DFT results

DFT (LDA) gives tetragonal CuO (cupric oxide) (P4_2/mmc) (+2% equibiaxial strain in (001)) a mean density of states in a window of roughly ±0.2 eV centred on EF of 0.525 states/eV per atom, a mean Fermi velocity ⟨vF⟩ of 3.150 10⁵ m/s, a strain energy Es of 5.451 meV atom⁻¹ and a mean in-plane stress σ∥ (positive = tensile) of 4.122 GPa.

SevenNet-l3i5 (machine-learned potential) predicts that monoclinic Cu2In2S3Se (C2) has a lowest zone-centre optic mode frequency (negative when imaginary) of 59.14 cm⁻¹.

PET-MAD-S 1.6 (machine-learned potential) predicts that tetragonal Sn2NbTiO6 (I4mm) (+3% equibiaxial strain in (001)) has a strain energy Es of 7.413 meV atom⁻¹ and a mean in-plane stress σ∥ (positive = tensile) of 3.887 GPa.

HSE06@PBE predicts that Mg2CdZnO4 (P4/mmm) has a calculated minimum direct energy gap of 3.881 eV.

DFT-PBEsol gives Pb7S4Se3 (R3m) a mass per unit volume of 8.048 g/cm³, a mean nearest-neighbor separation of 2.978 Å, an a of 4.230 Å and a lattice parameter c of 72.52 Å.

rev-vdW-DF2 gives trigonal HfTiSe2Te2 (P3m1) (-1% equibiaxial strain in (0001)) a mean density of states in a window of roughly ±0.2 eV centred on EF of 0.301 states/eV per atom, a strain energy Es of 1.695 meV atom⁻¹ and a mean in-plane stress σ∥ (positive = tensile) of -1.047 GPa.

PBE+D3(BJ) predicts that monoclinic WHfS2Se2 (Pm) (at the lattice parameters of WMoS2Se2) has a calculated bandgap energy of 0.00 eV.

WC predicts that rhombohedral CoAg (R-3m) ((11-20)-layered antiferromagnetic order) has a magnetic moment per atom of 0.00 μ_B/atom.

DFT-PBE predicts that monoclinic Ti4Fe2In5 (P2/m) has a magnetic moment per atom of 0.00 μ_B/atom.

WC predicts that vacancy-ordered double perovskite Cs2GeCl6 (Fm-3m) has a calculated bandgap energy of 2.15 eV.

DFT-PBE gives rhombohedral MgIrP2 (R3m) a mass per unit volume of 5.512 g/cm³, a mean nearest-neighbor separation of 2.322 Å, an a of 3.866 Å, a lattice parameter c of 19.45 Å and an average Ir-site bond length (4 nearest neighbors) of 2.276 Å.

DFT (r2SCAN) gives orthorhombic KPbVO4 (Pnma) a maximum local spin moment of 0.000 μ_B.